Simulation summary

Q: What does r2SCAN+rVV10 give for BaPd2Sb in Pmmn?
A: The ⟨V<sub>Bader</sub>⟩(Ba) is 27.8 Å3, the ⟨V<sub>Bader</sub>⟩(Pd) is 22.2 Å3 and the ⟨V<sub>Bader</sub>⟩(Sb) is 28.7 Å3.

Q: What does r²SCAN give for BaGa in Pnma?
A: The ⟨V<sub>Bader</sub>⟩(Ba) is 34.2 Å3 and the ⟨V<sub>Bader</sub>⟩(Ga) is 35.9 Å3.

Q: What does r²SCAN give for Ba1 Pt2 Sb1 Sn1 in No. 129?
A: The ⟨V<sub>Bader</sub>⟩(Ba) is 25.1 Å3, the ⟨V<sub>Bader</sub>⟩(Pt) is 25.8 Å3, the ⟨V<sub>Bader</sub>⟩(Sn) is 21.3 Å3 and the ⟨V<sub>Bader</sub>⟩(Sb) is 22.8 Å3.

Task: estimate the r2SCAN+rVV10 result for C<sub>24</sub>H<sub>20</sub>Cl<sub>2</sub>O<sub>2</sub> in No. 2.
Answer: ⟨V<sub>Bader</sub>⟩(C) 9.7 Å3, ⟨V<sub>Bader</sub>⟩(H) 6.4 Å3, ⟨V<sub>Bader</sub>⟩(O) 18.4 Å3 and ⟨V<sub>Bader</sub>⟩(Cl) 29.0 Å3

Task: estimate the r2SCAN+rVV10 result for Ac1 Rb3 Sb2 Se6 in No. 12.
Answer: ⟨V<sub>Bader</sub>⟩(Rb) 29.0 Å3, ⟨V<sub>Bader</sub>⟩(Ac) 26.0 Å3, ⟨V<sub>Bader</sub>⟩(Sb) 23.1 Å3 and ⟨V<sub>Bader</sub>⟩(Se) 38.0 Å3

Q: What does r2SCAN+rVV10 give for Cu1 Sb1 Te2 in No. 33?
A: The ⟨V<sub>Bader</sub>⟩(Cu) is 16.3 Å3, the ⟨V<sub>Bader</sub>⟩(Sb) is 30.1 Å3 and the ⟨V<sub>Bader</sub>⟩(Te) is 36.3 Å3.

Q: What does r²SCAN give for mazorite (Ba<sub>3</sub>(PO<sub>4</sub>)<sub>2</sub>)?
A: The ⟨V<sub>Bader</sub>⟩(Ba) is 22.6 Å3, the ⟨V<sub>Bader</sub>⟩(P) is 2.8 Å3 and the ⟨V<sub>Bader</sub>⟩(O) is 14.8 Å3.

Q: What does r²SCAN give for O12 Ra1 Sc2 Se4 in No. 2?
A: The ⟨V<sub>Bader</sub>⟩(Ra) is 29.5 Å3, the ⟨V<sub>Bader</sub>⟩(Sc) is 8.4 Å3, the ⟨V<sub>Bader</sub>⟩(Se) is 16.6 Å3 and the ⟨V<sub>Bader</sub>⟩(O) is 16.2 Å3.

Q: What does r²SCAN give for antifluorite K<sub>2</sub>O in No. 225?
A: The ⟨V<sub>Bader</sub>⟩(K) is 20.8 Å3 and the ⟨V<sub>Bader</sub>⟩(O) is 22.5 Å3.

Q: What does r2SCAN+rVV10 give for Mn2 Na3 Te4 in No. 15?
A: The ⟨V<sub>Bader</sub>⟩(Na) is 10.4 Å3, the ⟨V<sub>Bader</sub>⟩(Mn) is 15.9 Å3 and the ⟨V<sub>Bader</sub>⟩(Te) is 49.9 Å3.

Task: estimate the r²SCAN result for O6 Rh1 Sb1 Sr1 in No. 149.
Answer: ⟨V<sub>Bader</sub>⟩(Sr) 17.8 Å3, ⟨V<sub>Bader</sub>⟩(Rh) 10.3 Å3, ⟨V<sub>Bader</sub>⟩(Sb) 9.2 Å3 and ⟨V<sub>Bader</sub>⟩(O) 15.1 Å3

Q: What does r2SCAN+U give for Mg1 Ni1 O8 W2 in No. 1?
A: The ⟨V<sub>Bader</sub>⟩(Mg) is 4.7 Å3, the ⟨V<sub>Bader</sub>⟩(Ni) is 9.0 Å3, the ⟨V<sub>Bader</sub>⟩(W) is 9.0 Å3 and the ⟨V<sub>Bader</sub>⟩(O) is 13.0 Å3.

Q: What does r²SCAN give for Al5 Fe5 Y2 in No. 47?
A: The ⟨V<sub>Bader</sub>⟩(Y) is 15.8 Å3, the ⟨V<sub>Bader</sub>⟩(Fe) is 19.1 Å3 and the ⟨V<sub>Bader</sub>⟩(Al) is 13.5 Å3.

Task: estimate the r²SCAN result for C1 Pu3 Sn1 in No. 221.
Answer: ⟨V<sub>Bader</sub>⟩(Pu) 22.6 Å3, ⟨V<sub>Bader</sub>⟩(Sn) 37.2 Å3 and ⟨V<sub>Bader</sub>⟩(C) 13.5 Å3

Task: estimate the r²SCAN result for Li2 Sb1 Se3 in No. 12.
Answer: ⟨V<sub>Bader</sub>⟩(Li) 3.9 Å3, ⟨V<sub>Bader</sub>⟩(Sb) 19.5 Å3 and ⟨V<sub>Bader</sub>⟩(Se) 33.7 Å3

Q: What does r2SCAN+rVV10 give for Ge1 Na3 Te3 in No. 14?
A: The ⟨V<sub>Bader</sub>⟩(Na) is 10.9 Å3, the ⟨V<sub>Bader</sub>⟩(Ge) is 19.7 Å3 and the ⟨V<sub>Bader</sub>⟩(Te) is 55.1 Å3.